Calculated properties

According to rev-vdW-DF2//r2SCAN+rVV10, the reaction SiMe(NMe2)3 → SiC7H21N3(H)* (in which the surface's O-H bond parts, with what it took from the surface in brackets; SiMe(NMe2)3 = tris(dimethylamino)(methyl)silane) on amorphous SiO2 with 4.1 OH per nm² (1.45 nm² cell) (remark: r2SCAN+rVV10 missed its lab check on barriers; one patch of a glass that a learned potential made; the reference surface relaxed to a lower form; the slab has a lower form) has a ΔE‡ relative to the separated reactants of -0.93 eV.
According to HSE06 on r2SCAN geometries, an H atom (neighbours Zn at 1.67 Å (which has 4 O), Zn at 1.72 Å (4 O); nearest O at 2.24 and 2.48 Å) with the most spin in its sphere at interstitial H (charge 0; as H on metal; nearest metals Zn at 1.7 Å, Zn at 1.7 Å, Ga at 3.0 Å, Zn at 3.3 Å and In at 3.4 Å) in amorphous InGaZnO4 of low density (5.53 g/cm³) (remark: a learned potential made the glass; the structure isn't a minimum in HSE06; this form is never the stable one in HSE06) has an isotropic hyperfine coupling a_iso(¹H) of 735 MHz, a principal ¹H hyperfine coupling constant of least magnitude of 733 MHz, a principal ¹H hyperfine coupling constant of intermediate magnitude of 735 MHz and a principal value of A(¹H) with the largest magnitude of 737 MHz.